Simulation summary

At the LAK on r²SCAN geometries level, an O atom (bonded to 1 Ga and 3 Zn; 3.24 Å from the defect) at an O vacancy holding one H (charge +1; as H on metal; the missing O was bonded to 2 Ga and 2 Zn; nearest metals Zn at 1.8 Å, Zn at 2.0 Å, Ga at 2.5 Å, Zn at 3.0 Å and Ga at 3.0 Å) in amorphous Ga-Zn mixed oxide with a molar Ga-to-Zn ratio of 1:1 (remark: such values missed their lab check; a learned potential made the glass) shows an electric quadrupole coupling constant C_Q of the O-17 nucleus of 1.57 MHz.

According to r²SCAN ΔSCF, an In atom (neighbours O at 2.14, 2.18, 2.20, 2.22 and 2.47 Å; H at 1.86 Å; nearest metal Zn at 2.96 Å; 1.86 Å from the defect) at interstitial H (charge -1; as H on metal; nearest metals In at 1.9 Å, Zn at 1.9 Å, Zn at 2.4 Å, In at 2.5 Å and Ga at 3.2 Å) in non-crystalline In–Ga–Zn oxide with [In]:[Ga]:[Zn] = 5:1:6 (remark: not checked against measurements; a learned potential made the glass; usually not the lowest form at this charge; without the cell's charged background, about 0.2 eV higher per unit of positive charge) has an indium 3d core-level binding energy minus its mean value in the film without defects of -0.13 eV.

According to CCSD(T)//ωB97X-D3(BJ), the gas-phase dissociative ionization e⁻ + AlFCl2 → AlFCl⁺ + Cl + 2 e⁻ (remark: not checked against measurements) has a thermochemical threshold at 0 K of 13.17 eV.

According to RPBE + transition-state theory with r²SCAN vibrations, orthorhombic Al2Ti intermetallic [Cmmm] (0.2 at.% Al excess, a < b) (remark: the same calculation in r2SCAN missed its lab check on diffusion in compounds; a lower path may exist) has an Arrhenius activation energy of the c-axis mass-transport diffusion coefficient of Ti (not the tracer coefficient) at 300 °C of 3.15 eV, a log₁₀ of the c-axis Ti diffusivity for net mass transport (not the tracer diffusivity) in cm²/s at 100 °C of -45.4, a log₁₀ of the c-axis Ti diffusivity for net mass transport (not the tracer diffusivity) in cm²/s at 300 °C of -30.7 and a log₁₀ of the c-axis Ti diffusivity for net mass transport (not the tracer diffusivity) in cm²/s at 400 °C of -26.5.